{"compound": "Hf2ZrMoN4", "space_group": "P4mm", "method": "PET-OMat-S (machine-learned potential)", "volume [Å³ per atom]": 11.5}
{"compound": "Hf2Ta5C7", "space_group": "I4/mmm", "system": "+1% uniaxial strain along [110]", "method": "SevenNet-0 (machine-learned potential)", "volume [Å³ per atom]": 11.6}